DFT results

| Crystal | Space group | Theory | Remark | Net magnetic moment [μB per atom] |
|---|---|---|---|---|
| Mg$_{2}$RhAl | P6$_{3}$/mmc | DFT-r2SCAN | - | 0.00 |
| Rb$_{2}$Sr$_{2}$Ca$_{5}$ | P$\bar{3}$m1 | r2SCAN+rVV10 | - | 0.00 |
| Pb16PdZr3Ti12O48 | I4mm | r2SCANh | - | 0.00 |
| Sc7VO12 | C2/c | DFT-HSE06 | the magnetic order is undecided | 0.00 |